Computed values

formula  symmetry  case  method  remark  result
Ta2NbRe4  C2/m, No. 12  -  optB86b-vdW  -  density of states within about 0.2 eV of the Fermi energy 0.631 states/eV per atom
Co3Ni  P-6m2, No. 187  under 8 GPa  DFT (PBEsol)  -  density of states within about 0.2 eV of the Fermi energy 0.952 states/eV per atom; average electron speed at the Fermi level 3.049 10⁵ m/s; near-E_F spin polarization -67.23 %; largest on-site spin moment 1.575 Bohr magnetons
Cu3Ge  Pm-3m  -  MS1  -  density of states within about 0.2 eV of the Fermi energy 0.300 states/eV per atom; average electron speed at the Fermi level 10.13 10⁵ m/s
CrCoPt2  P4/mmm  +4.5% biaxial strain in the (001) plane  HSE12s  doubtful: it relaxed to a cell whose proportions differ from the given one's by over 8%  density of states within about 0.2 eV of the Fermi energy 0.499 states/eV per atom; near-E_F spin polarization 1.84 %; largest on-site spin moment 3.825 Bohr magnetons; elastic strain energy 182.4 meV atom⁻¹; average in-plane stress (σ_xx + σ_yy)/2 (tensile > 0) -0.560 GPa
La4PSe3  I4/mmm, No. 139  under biaxial strain of +2.25% in the (001) plane  optPBE-vdW  -  density of states within about 0.2 eV of the Fermi energy 0.581 states/eV per atom
Fe3Zn  I4/mmm, No. 139  -  DFT-LDA  -  density of states within about 0.2 eV of the Fermi energy 0.935 states/eV per atom; average electron speed at the Fermi level 2.467 10⁵ m/s; near-E_F spin polarization -9.89 %; largest on-site spin moment 2.263 Bohr magnetons
SrSc2InGe  I4mm, No. 107  -  r2SCAN+rVV10  -  density of states within about 0.2 eV of the Fermi energy 0.989 states/eV per atom
Ta2B (ditantalum boride)  I4/mcm, No. 140  -  r2SCAN meta-GGA  -  density of states within about 0.2 eV of the Fermi energy 0.437 states/eV per atom
CrCd3  Pm-3m, No. 221  -  MS0  not the ground state  density of states within about 0.2 eV of the Fermi energy 0.435 states/eV per atom; average electron speed at the Fermi level 8.840 10⁵ m/s; near-E_F spin polarization -3.58 %; largest on-site spin moment 3.888 Bohr magnetons
WMn2Ge  P4/mmm, No. 123  under biaxial strain of +2.25% in the (001) plane  SCAN  -  density of states within about 0.2 eV of the Fermi energy 0.284 states/eV per atom; average electron speed at the Fermi level 4.237 10⁵ m/s; elastic strain energy 19.04 meV atom⁻¹; average in-plane stress (σ_xx + σ_yy)/2 (tensile > 0) 10.79 GPa
Zr3Fe2Rh  P4/mmm, No. 123  -  DFT-LDA  -  density of states within about 0.2 eV of the Fermi energy 0.770 states/eV per atom; near-E_F spin polarization 25.24 %; largest on-site spin moment 0.409 Bohr magnetons; MAE (positive for easy axis) -0.004 meV atom⁻¹; K_MCA (> 0 for an easy axis) -0.043 MJ/m³; orbital contribution to the magnetic moment of the most magnetic element 0.013 Bohr magnetons
PdNi2BiIn6  Pm, No. 6  -  DFT (PBEsol)  -  density of states within about 0.2 eV of the Fermi energy 0.461 states/eV per atom
NiAs-type aluminum arsenide  P63/mmc, No. 194  -  HSE12s  -  density of states within about 0.2 eV of the Fermi energy 0.136 states/eV per atom
MnFeCo3Ni3  P4mm, No. 99  -  WC  -  density of states within about 0.2 eV of the Fermi energy 1.235 states/eV per atom; near-E_F spin polarization 2.40 %; largest on-site spin moment 2.623 Bohr magnetons
TaTiMoPd  P4mm, No. 99  +1.5% shear deformation between [100] and [001]  r2SCAN meta-GGA  -  density of states within about 0.2 eV of the Fermi energy 0.726 states/eV per atom; average electron speed at the Fermi level 3.623 10⁵ m/s; elastic strain energy 0.609 meV atom⁻¹; tangential stress 0.811 GPa
Pt5Ni4Co  P4/mmm, No. 123  +1.8% shear deformation between [110] and [001]  DFT (PBEsol)  -  density of states within about 0.2 eV of the Fermi energy 1.437 states/eV per atom; near-E_F spin polarization -42.31 %; largest on-site spin moment 1.866 Bohr magnetons; elastic strain energy 1.826 meV atom⁻¹; tangential stress 2.481 GPa